Simulation summary

Formula & Symmetry & System & Functional & Remark & Result \\
\hline
amorphous InGaZnO4 (cooled at 270 K/ps) & - & In atom (neighbours O at 2.10, 2.14, 2.19 and 2.40 Å; nearest metal Ga at 2.94 Å; 3.43 Å from the defect) with the most spin in its sphere at an O vacancy holding one H (charge 0; as H on metal; the missing O was bonded to 2 In and 1 Zn; nearest metals In at 2.0 Å, Zn at 2.1 Å, In at 2.6 Å, Ga at 3.2 Å and Ga at 3.3 Å) & LAK on r2SCAN geometries & not checked against measurements; a learned potential made the glass; it may ionize in a larger cell; the isotropic part lacks core polarization; this form is never the stable one in HSE06 & A_iso(¹¹⁵In) 6623 MHz; principal value of A(¹¹⁵In) with the smallest magnitude 6543 MHz; principal hyperfine parameter A_ii of ¹¹⁵In (second largest in magnitude) 6548 MHz; A_max(¹¹⁵In) (hyperfine principal value of largest magnitude) 6779 MHz \\
4H-SiC & #186 & chlorine-on-carbon substitution, 4H phase, 1×10²⁰ cm⁻³ defects on C h sites, charge state -1, without free-carrier scattering, orientationally averaged & r2SCAN + T-matrix and Boltzmann transport & this method missed its lab check on dopants that give free carriers; the defect's scattering is probably a little low & phononic thermal conductivity k_ph at 200 K 399 W/m·K; phononic thermal conductivity k_ph at 400 K 150 W/m·K; phononic thermal conductivity k_ph at 600 K 98.7 W/m·K \\
Al3 Nb1 & #139 & gold-on-niobium substitution & r2SCAN & - & QTAIM atomic charge q(Au) -2.20 e; Au magnetic moment 0 μ_B; relaxation volume ΔV_rel 2.6 Å³; shortest Au-Al interatomic distance 2.69 Å \\
C on N's site in a stack of amorphous HfO2 between TiN(001) electrodes & - & in the electrode's outer plane at interface 1, at a site bonded to 5 Ti, 8.6×10¹³ per cm² & PBEsol & one site in one model & Bader charge on C -1.66 e \\
Al3 Ru2 & #139 & vacancy-assisted niobium migration, from substitutional Nb on the Ru sublattice plus an Ru vacancy, the most stable pair having Nb on an Al site & optB86b-vdW on r2SCAN geometries & the same calculation in r2SCAN missed its lab check; an upper bound & activation energy for diffusion with a frozen-in vacancy concentration 2.83 eV \\
reaction TaCl4(OSiH3)(g) + e⁻ → TaCl4⁻(g) + SiH3O(g) & - & - & CCSD(T)//ωB97X-D3(BJ) & not checked against measurements; a ground state's spin is unsure & thermodynamic threshold energy at 0 K 3.00 eV \\
α-Al2O3 & R-3c & C on Al's site next to a vacancy of O, net spin 0 μB at charge +3 and 1 μB at charge +2, in a metastable form at charge +3 & HISS & one charge is never the lowest (negative U); such values missed their lab check & PL FWHM (0 K, electron capture, initial charge +3) 0.91 eV; FWHM at 0 K of the luminescence from hole capture by a centre of charge +2 1.00 eV \\
clean GaN(10-10) surface & - & surface Ga atom (bonded to 3 N, and to Cl of the adsorbate; level with the adsorbate-free surface's top heavy atom) beside intact adsorbed AlMe2Cl, 1.01 nm⁻² coverage & r2SCAN on r2SCAN+rVV10 geometries & at best metastable, as a reacted form is lower & Ga Bader charge (ground state) 1.62 e; Bader charge on core-ionised Ga, counting the hole's positive charge 1.92 e \\
solid Ga2(C7H10F6NO2)2(Me)4 (C7H10F6NO2 has SMILES COCCNCC([O-])(C(F)(F)F)C(F)(F)F) & - & molecular solid, space group: P21/c, formula units per primitive cell: 2, packing: hypothetical, from the In analog & r2SCAN-D4//rev-vdW-DF2 & the same calculation in rev-vdW-DF2 missed its lab check on differences between like compounds; melting and decomposition are ignored; this method overstates metal-organics' vapor pressures, on average over tenfold; the molecule's bonds changed as the crystal relaxed, so its structure may be wrong; the molecule's bonding changes as it leaves the crystal & base-10 logarithm of the vapor pressure in Pa at 25 °C 0.0; base-10 logarithm of the vapor pressure in Pa at 75 °C 2.5; base-10 logarithm of the vapor pressure in Pa at 125 °C 4.3; equilibrium sublimation temperature at p = 1 Torr 340 K \\
amorphous In-Ga-O with In:Ga = 1:5 & - & Ga atom (bonded to 4 O; to 5 O without the defect; 2.58 Å from the defect) at interstitial H (charge -1; as H on metal; nearest metals Ga at 1.5 Å, Ga at 2.6 Å, Ga at 2.7 Å, In at 2.8 Å and Ga at 3.1 Å) & HSE06 on r2SCAN geometries & such values missed their lab check; a learned potential made the glass; usually not the lowest form at this charge; includes a lasting rearrangement of the glass & C_Q(⁷¹Ga) -15.0 MHz \\
gas-phase dissociative ionization e⁻ + Hf(NH2)(NMe2)2 → Hf(NH2)(NMe2) + NMe2⁺ (rearranged) + 2 e⁻ & - & - & ωB97M-V//ωB97X-D3(BJ) & not checked against measurements & thermodynamic threshold energy at 0 K 9.44 eV \\
monoclinic ZrO2 & - & beryllium-on-zirconium substitution, spin state with total moment 0 μB for defect charge 0 and 1 μB for defect charge -1, metastable form of the defect at charge -1 & HSE06 & it has rearranged away from the named sites; the same atoms are lower as another defect; one charge is never the lowest (negative U) & (0/1-) acceptor level above the valence band 2.05 eV; (0/1-) acceptor level below the conduction band 3.24 eV \\
otherwise clean GaAs(001)-c(4×4)α & - & reaction AsH2C(CH3)3(g) + Cl* → AsHC(CH3)3* + HCl(g) (exchange with a surface group; the molecule's H atom bonds to the surface group's Cl atom, and the rest of the molecule stays on the surface) at a surface Ga atom, a neighbouring As bears H, the dimer is the middle one of its block, 1.28 nm² cell & r2SCAN+rVV10 & - & ZPE contribution to the surface reaction barrier E_a, referenced to the adsorbed reactant -0.10 eV; ZPE contribution to the saddle-point energy relative to the separated reactants -0.08 eV; ZPE(adsorbed state before reaction) − ZPE(separated reactants) 0.02 eV; change in the reaction energy on including ZPE, for separated reactants going to separated products -0.06 eV \\
dissociation of adsorbed SiH2I2 into SiH2I* and I* on the Ru/Si-terminated (110) surface of CsCl-type RuSi at a F precoverage of 12.3 nm⁻² & - & slab area 0.97 × 10⁻¹⁴ cm² per cell & r2SCAN+rVV10//rev-vdW-DF2 & the same calculation in rev-vdW-DF2 missed its lab check on clean surfaces' barriers; the layer has a lower arrangement that the search missed; the surface itself rearranges; counts from the reactant's rearranged layer; the top may be too high, as its layer is in a higher form than the reactant's; may include a further rebuilding of the surface; only an estimate, as no saddle converged; further bonds break past the saddle & apparent activation energy relative to the gas-phase reactant 0.72 eV \\
short-circuited capacitor of tetragonal P4mm PbZr0.5Ti0.5O3(001) with VN(001) electrodes & - & 17 cation planes thick, ending in PbO, ordered alloy, rock-salt VN strained to fit the film, abrupt single-domain model, planes counted from the interface that the polarization points away from & r2SCAN+rVV10 & not checked against measurements & out-of-plane polar off-centering of cations relative to anions in cation plane 7 0.51 Å; out-of-plane polar off-centering of cations relative to anions in cation plane 8 0.38 Å; out-of-plane polar off-centering of cations relative to anions in cation plane 9 0.51 Å; out-of-plane polar off-centering of cations relative to anions in cation plane 10 0.38 Å; out-of-plane polar off-centering of cations relative to anions in cation plane 11 0.51 Å; out-of-plane polar off-centering of cations relative to anions in cation plane 12 0.38 Å \\
bare Mo(211) & - & recoil ejection of Mo from the surface, kick along the outward normal to the Mo atom, which has 12 Mo-Mo bonds to the surface and lies 1.05 Å below the highest atom, 0.97 nm² cell at 0 K & PBEsol on r2SCAN geometries & the same calculation in r2SCAN missed its lab check on differences between elements' cohesive energies & rigid dissociation energy for loss of neutral Mo (no atoms relaxed) 9.97 eV \\
Ta-doped ZnO (P63mc, 1.39% of Zn sites substituted, 5.9×10²⁰ cm⁻³) & - & neutral dopant in a 3m configuration, repeated periodically, cell clamped at the dopant-free r2SCAN lattice, SO coupling ignored & r2SCAN & the same calculation in HSE06 missed its lab check; another form is close in energy, and other methods may prefer it & Fermi level position with respect to the valence band edge (E_F − E_v) 2.259 eV; optical band gap widening 1.114 eV; optical m* for n-type carriers 0.451 mₑ; unscreened plasma energy ħω_p 1.34 eV \\
C & #227 & substitutional silver atom, charge -2, spin 1/2, about Cs symmetry, nucleus: C with 3 C at 1.48 to 1.49 Å and 1 Ag at 1.91 Å, with the most spin & HSE06 & - & smallest-magnitude principal value of the ¹³C hyperfine tensor 25.8 MHz; intermediate-magnitude principal value of the ¹³C hyperfine tensor 25.9 MHz; principal ¹³C hyperfine coupling constant of largest magnitude 160 MHz; core spin-polarisation contribution to the ¹³C Fermi contact term -54.5 MHz \\
Ir_Si defect 2.8 Å beneath the Si/Ti-terminated (131) surface of C54 TiSi2 & - & iridium atom shifts off its nominal site on relaxing, crystal axes a < b < c & rev-vdW-DF2 & - & z(Ir) − z(top atoms of clean surface) -1.79 Å; off-site displacement of Ir 1.21 Å; minimum Ir–Si interatomic distance 2.48 Å; minimum Ir–Ti interatomic distance 2.57 Å; AIM atomic charge q_Ir -1.54 e; maximum host-atom displacement Δr_max 1.16 Å \\
fluorine-terminated m-HfO2(001) with a bridging F density of 7.6 nm⁻² & - & Si atom (bonded to N and 3 C; one of 2 alike) of intact adsorbed SiMe3(NHSiMe3), 0.95 nm⁻² coverage & r2SCAN+rVV10 & one of several forms of this termination; the surface is metastable, as it has a lower form & d_Si-N 1.73 Å; length of the shortest silicon–carbon bond 1.86 Å; longest Si–C bond 1.89 Å; height above the topmost non-hydrogen atom of the adsorbate-free surface 3.0 Å \\
Mo1 S2 & - & S primary knock-on atom (PKA), 2H, bonded to 3 Mo, 150 atoms at 0 K, r2SCAN+rVV10 lattice, kick [0.7 0.3 -1 0.48], 31° off bond, 0.8 Å impact parameter with the S atom 4.4 Å ahead, one run after a 51.4 eV kick & RPBE on r2SCAN geometries & not checked against measurements & total formation energy of the relaxed residual defects 6.00 eV \\
cubic BN & - & potassium at an interstitial site & r2SCAN & the guest may have taken a host atom's site; this charge state isn't settled & Bader charge of the K atom in charge state -2 0.60 e \\
bare Ta(110) & - & C atom (in C6H18N3Ti; bonded to 3 H and N; C-N 1.44 Å) of the adsorbed product of the step Ti(NMe2)4 → Ti(NMe2)3* + NMe2*, coverage 0.81 per nm² & r2SCAN ΔSCF on r2SCAN+rVV10 geometries & not checked against measurements; the product may have lower forms; the hole is probably overscreened in this small cell & core-level C 1s binding-energy shift (relative to C bonded to 3 H and N in gaseous Ti(NMe2)4, a mean over 8 such atoms, after adding the adsorbate-free surface's work function) -0.31 eV; final-state (screening) part of the C 1s shift (relative to C bonded to 3 H and N in gaseous Ti(NMe2)4, a mean over 8 such atoms, after adding the adsorbate-free surface's work function) -1.81 eV \\
beta-Ga2O3 & #12 & lithium-fluorine pair (Li_{Ga}–F_{O}), charge +2, spin 3/2, on the Ga site with 4 O at a mean 1.84 Å and the O site with 4 Ga at a mean 2.01 Å, about Cs symmetry, nucleus: O with 3 Ga at 1.86 to 1.97 Å, 4.91 Å from the atom with the most spin, mean of 2 alike & HSE06 & the ground state is unsure & ¹⁷O principal hyperfine coupling constant (smallest in magnitude) -4.63 MHz; ¹⁷O principal hyperfine coupling constant (middle by magnitude) -4.71 MHz; ¹⁷O A-tensor eigenvalue of largest magnitude -28.7 MHz; core correction A_1c to the ¹⁷O Fermi-contact hyperfine coupling 6.74 MHz \\
amorphous In-Ga-O with In:Ga = 2:1 & - & In atom (neighbours O at 2.12, 2.14, 2.17, 2.23, 2.23 and 2.43 Å; nearest metal Ga at 3.13 Å; 4.7 Å from the defect) at an O vacancy (charge +1; the missing O was bonded to 2 In and 1 Ga; nearest metals Ga at 1.8 Å, In at 2.1 Å, In at 2.3 Å, In at 3.2 Å and Ga at 3.3 Å) & r2SCAN & not checked against measurements; a learned potential made the glass; the structure isn't a minimum in HSE06; it may ionize in a larger cell; this method's Ga and In couplings were 30 to 70% too small in two measured radicals; the isotropic part lacks core polarization; this form is never the stable one in HSE06 & A_iso(¹¹⁵In) 165 MHz; principal value of A(¹¹⁵In) with the smallest magnitude 163 MHz; principal hyperfine parameter A_ii of ¹¹⁵In (second largest in magnitude) 164 MHz; A_max(¹¹⁵In) (hyperfine principal value of largest magnitude) 169 MHz \\
protonolysis reaction TaBr2F3(g) + HF(g) → TaBrF4(g) + HBr(g) & - & - & PBE0-D3(BJ)//ωB97X-D3(BJ) & the same calculation in ωB97M-V missed its lab check on transition metals' reaction enthalpies & enthalpy of reaction at 298 K -27.8 kJ/mol \\
amorphous InGaZnO_x (In/Ga/Zn molar ratio 3/2/1) & - & Ga atom (bonded to 4 O; to 5 O without the defect; 2.15 Å from the defect) at an O vacancy (charge 0; the missing O was bonded to 1 In and 2 Ga; nearest metals Ga at 1.5 Å, In at 1.9 Å, Ga at 2.2 Å, Ga at 3.4 Å and Ga at 3.5 Å) & HSE06 on r2SCAN geometries & such values missed their lab check; a learned potential made the glass & C_Q(⁷¹Ga) -11.4 MHz \\
a 3-atom Ta cluster on bare β-Si3N4(0001) & - & lowest flat-lying form & r2SCAN+rVV10 & the surface is metastable, as it has a lower form & smallest Ta-Ta separation within the cluster 2.66 Å; shortest adsorbate–N(surface) distance 1.91 Å; Bader charge transfer from the cluster to the support (positive when the cluster loses electrons) 3.44 e; sum of the Hirshfeld spin moments of the cluster atoms 1.5 μ_B; cluster adhesion energy referenced to the unrelaxed gas-phase cluster in its supported shape (positive means bound) 18.39 eV \\
reaction Rh(C2H4)2(Cp)* + O* → Rh(C2H4)2* + cyclo[CH(O)CHCHCHCH]* on Rh(100) & - & - & rev-vdW-DF2 & this method puts whole depositions too far uphill; an adsorbate's ring lies on the surface, and has nearly left its metal & ΔE_rxn (species adsorbed separately) -0.45 eV \\
amorphous In-Ga-O with In:Ga = 1:2 & - & O atom (bonded to 3 Ga; 3.17 Å from the defect) at interstitial H (charge +1; as a hydroxyl; nearest metals Ga at 2.5 Å, Ga at 2.6 Å, Ga at 2.8 Å, Ga at 2.9 Å and In at 3.1 Å) & LAK on r2SCAN geometries & such values missed their lab check; a learned potential made the glass; includes a lasting rearrangement of the glass & oxygen-17 quadrupolar coupling C_Q 5.65 MHz \\
amorphous InGaZnO_x (In/Ga/Zn molar ratio 4/1/1) & - & O atom (neighbours Ga at 1.80 Å (which has 4 O), Ga at 1.91 Å (5 O), In at 2.08 Å (5 O)), quenched, defect-free, sample ID 6 & r2SCAN & not checked against measurements; a learned potential made the glass & O 1s binding energy shift in the initial-state approximation, relative to the O mean in the pristine film 0.11 eV \\
amorphous InGaZnO_x (In/Ga/Zn molar ratio 4/2/3) & - & O atom (bonded to 2 In, 1 Ga and 1 Zn; 2.94 Å from the defect) at an O vacancy holding one H (charge -1; as H on metal; the missing O was bonded to 1 In, 1 Ga and 1 Zn; nearest metals Ga at 1.8 Å, Zn at 2.5 Å, In at 2.6 Å, Zn at 3.0 Å and In at 3.5 Å) & HSE06 on r2SCAN geometries & such values missed their lab check; a learned potential made the glass; it may ionize in a larger cell; metals trap two of the electrons, and in HSE06 such forms are almost never as stable as charge +1; the sign means little, as η is near 1 & oxygen-17 quadrupolar coupling C_Q 2.08 MHz \\